Simulation summary

HSE06 gives a Cr atom occupying a La lattice site (CrLa) in A-La2O3 (charge 0, spin 3/2, about Cs symmetry, nucleus: La with 7 O at 2.37 to 2.78 Å, 3.9 Å from the atom with the most spin, mean of 2 alike) (remark: hardly checked against measurements for such a metal; the isotropic part lacks core polarization) a smallest-magnitude principal value of the ¹³⁹La hyperfine tensor of -0.90 MHz, an intermediate-magnitude principal value of the ¹³⁹La hyperfine tensor of -1.25 MHz and a lanthanum-139 principal hyperfine constant A_zz (largest in magnitude) of -1.87 MHz.

HSE06 gives the La–La complex (LaHf–LaHf) in monoclinic HfO2 (P2_1/c) (charge -1, spin 1/2, about C1 symmetry, nucleus: La with 7 O at 2.20 to 2.54 Å, part of the defect, 2.54 Å from the atom with the most spin) (remark: this charge is never the stable one; the isotropic part lacks core polarization) a smallest-magnitude principal value of the ¹³⁹La hyperfine tensor of 8.67 MHz, an intermediate-magnitude principal value of the ¹³⁹La hyperfine tensor of 9.25 MHz and a lanthanum-139 principal hyperfine constant A_zz (largest in magnitude) of 52.3 MHz.